compound & symmetry & case & method & result \\
\hline
Sc$_{3}$SbIn$_{2}$F$_{14}$ & #44 & under an applied pressure of 20 GPa & DFT-PBEsol & hole mass (harmonic mean over directions) 3.545 m_e \\
Mg$_{3}$S$_{2}$Se & #115 & - & DFT-HSE06 & energy of formation -1.50 eV/atom \\